Calculations on strontium iron niobate (space group No. 12) (uniaxially strained by +2.4% along [010], zero transverse strain) with DFT (PBEsol) (remark: not the ground state) yield a magnetic moment per atom of 0.49 Bohr magnetons per atom.

Calculations on Co3U2Si (space group No. 194) (under biaxial strain of +3.6% in the (0001) plane, other dimensions fixed) with DFT (PBEsol) yield a magnetic moment per atom of 0.20 Bohr magnetons per atom.

Calculations on C6H15Cl3CuN2O (space group Pna21) (at 1.5 GPa) with HSE06+D3(BJ) yield a magnetic moment per atom of 0.04 Bohr magnetons per atom.

With hybrid DFT (HSE06), we obtain for Sc3Ag3VTe8 (space group R-3m) a magnetic moment per atom of 0.12 Bohr magnetons per atom.

With LAK, we obtain for TaCo (space group P4/mmm) (remark: not the ground state) a magnetic moment per atom of 0.96 Bohr magnetons per atom.

Calculations on Ga2CoFe5 (space group No. 55) (under uniaxial strain of -0.5% in the [100] direction) with DFT (PBEsol) yield a magnetic moment per atom of 1.63 Bohr magnetons per atom.

Calculations on AlRuSr2O6 (space group No. 225) (under biaxial strain of +2% in the (001) plane, other dimensions fixed) with BEEF-vdW (remark: not the ground state) yield a magnetic moment per atom of 0.30 Bohr magnetons per atom.

With DFT-LDA, we obtain for SnNiMn (space group No. 194) (same cell size and shape as MnNiGe) a magnetic moment per atom of 0.75 Bohr magnetons per atom.

Calculations on dicobalt boride (space group No. 140) with DFT-LDA yield a magnetic moment per atom of 0.64 Bohr magnetons per atom. Measurements on Co2B (I4/mcm) find a saturation moment per atom of 0.507 μB (printed per 3d atom).

With r2SCAN+SOC, we obtain for NpRu2Ge2 (space group I4/mmm) a magnetic moment per atom of 0.74 Bohr magnetons per atom.

With MS-B86bl, we obtain for PtRhFe (space group No. 107) (applied [001]–[100] shear of +2.4%) (remark: not the ground state) a magnetic moment per atom of 1.15 Bohr magnetons per atom.

With HSE12s, we obtain for GaNiCoTa (space group No. 131) (remark: doubtful) a magnetic moment per atom of 0.51 Bohr magnetons per atom.